## InGaNAs (R3m), (11-20) surface, 9.3 Å film
r2SCAN+D3(BJ) results
EA: 4.56 eV

## ordered SrSe0.8Te0.2 (I4/m), Se-site Sb (Sb(Se)), 1 in 16
r2SCAN+D4 results
total spin magnetic moment of the cell: 1 μ_B
largest atomic spin magnetic moment: 0.519 μ_B

## MgZn6O7 (Imm2), neutral O interstitial, 28-atom cell, from the pure elements
r2SCAN+rVV10 results
E_form: 1.59 eV

## Hf3Zr2SSe9 (Cm)
PET-OMat-S+D3(BJ) (machine-learned potential) results
lowest q = 0 optical phonon frequency ν_opt (minus sign if imaginary): 35.96 cm^-1

## CaRh6As4 (P-6m2)
SG4 results
DOS within ~0.4 eV of E_F: 0.478 states/eV per atom

## Rh5Cu(101) slab (P4/mmm), 10.4 Å film
MS-PBEl results
DOS within ~0.2 eV of E_F: 1.393 states/eV per atom

## CaPb2Te3 (Immm)
GGA-PBEsol results
compression modulus: 43 GPa

## ordered Si0.5Sn0.375Ge0.125 (P-43m)
PET-OMat-S (machine-learned potential) results
compression modulus: 56 GPa

## Hf2TiS6, neutral S antisite on the Hf site (S(Hf)) in a sheet, 36-atom cell, from the pure elements
r2SCAN+D3(BJ) results
remark: doubtful: it includes the strain energy of another functional's geometry
E_form: 6.65 eV

## rhombohedral Mn5Al8, Mn-site Ag (Ag(Mn)) (next to 6 Al and 6 Mn), 1 in 10
HSE results
DOS within ~0.4 eV of E_F: 0.358 states/eV per atom
spin polarization near E_F: -23.69 %
largest atomic spin magnetic moment: 3.838 μ_B

## Pd2Au12AlIn (Cmmm)
GGA-PBEsol results
compression modulus: 168 GPa

## BaSrCuGe(11-20) slab (R3m), 4.3 Å film
optB88-vdW results
DOS within ~0.2 eV of E_F: 0.703 states/eV per atom

## Ti2VGe6 (C222)
HSE results
DOS within ~0.4 eV of E_F: 0.313 states/eV per atom

## CsCu2Cl2I(100) slab (P21/m), 14.1 Å film
GAM results
ionization energy: 4.52 eV

## ordered ScSe0.25S0.75 (Cmmm), neutral vacancy on the Se sublattice (V(Se)), 32-atom cell
DFT-LDA results
DOS within ~0.4 eV of E_F: 0.521 states/eV per atom

## ordered Ta0.5Nb0.5Ge2 (C2/m)
r²SCAN results
DOS within ~0.2 eV of E_F: 0.272 states/eV per atom

## SrAu2Al2(100) slab (P4/nmm), 6.7 Å film
WC results
work function: 3.22 eV

## SnPb2Cd2S5 (Cm)
AM05 results
calculated energy gap: 0.48 eV

## CrWN2 (Pmm2), under -1.6% of biaxial strain in the (001) plane ({10-10} on the underlying hexagonal axes)
r2SCAN+rVV10 results
DOS within ~0.4 eV of E_F: 0.612 states/eV per atom

## Zr12Al5InN6 (P-62m)
SCAN+rVV10 results
remark: doubtful: it includes the strain energy of another functional's geometry
energy of mixing ΔE_mix (reference states: Zr2InN and Zr2AlN, both in space group P63/mmc): 1.565 meV per atom

## ZrTiGe (I4/mmm)
SG4 results
DOS within ~0.4 eV of E_F: 0.965 states/eV per atom

## B1 CrN, Cr-site Hf (Hf(Cr)), 12.5% Hf
GGA-PBEsol results
remark: not the ground state; doubtful
a: 4.154 Å
average bond length at the dopant site (6 nearest neighbors): 2.139 Å
relative variation of the volume per atom: 7.715 %

## CaHI (P4/nmm), two-dimensional crystal, 1 layer
TASK results
ionization energy: 6.89 eV

## Cs3As2Cl9 (P-3m1), Cs-site Rb (Rb(Cs)) (site 2 of 2), 1 in 6
r²SCAN results
calculated largest energy gap near the Fermi level: 2.756 eV
calculated ε(lowest unoccupied) − ε(highest occupied): 2.756 eV

## YZr5N6 (C2/m), (010) surface, 9.7 Å film
r2SCAN+SOC results
remark: doubtful: it includes the strain energy of another functional's geometry
surface energy: 2.98 J/m^2

## AgAlS2 (P3m1), Ag-site Ru (Ru(Ag)), 1 in 9
r²SCAN results
remark: doubtful: it includes the strain energy of another functional's geometry
substitution energy E_sub: 2.36 eV

## Ag2CuSnSe4 (I-4), Cu-site Fe (Fe(Cu)), 1 in 4
DFT-LDA results
remark: doubtful: it includes the strain energy of another functional's geometry
substitution energy E_sub: 0.07 eV

## AgHg2BSe4 (I-4)
EV93 results
remark: doubtful: the gap is so narrow that the bands may be inverted
electron effective mass: 0.04 m0

## Ag4Zn2Al (Cmmm)
HSE12s results
remark: doubtful
DOS within ~0.4 eV of E_F: 0.240 states/eV per atom

## NbSnS3Se (P3m1), Sn-site Pb (Pb(Sn)) (next to 6 S), 1 in 6
r2SCAN+D3(BJ) results
substitution energy E_sub: 1.49 eV

## TaNbSi, slab model of the (110) surface, about 9 Å thick ({112} on the underlying tetragonal axes)
GGA-PBEsol results
a: 5.025 Å
b: 8.682 Å
mean nearest-neighbour distance: 2.588 Å
vertical height h between the lowest and highest atoms: 7.045 Å

## CaNi2Cu4 (I4/mmm), (100) surface, 9.3 Å film
HSE12 results
remark: doubtful: it includes the strain energy of another functional's geometry
surface energy: 1.16 J/m^2